First-principles data

With SOGGA, we obtain for EuMn<sub>2</sub>As<sub>2</sub> (P-3m1, no. 164) (remark: not the ground state) a formation energy of -0.53 eV/atom.
Calculations on In<sub>2</sub>Ga<sub>3</sub>As<sub>3</sub>Bi<sub>2</sub> (R3m, no. 160) with DFT-HSE06 (remark: doubtful: it includes the strain energy of another functional's geometry) yield a formation energy of -0.19 eV/atom.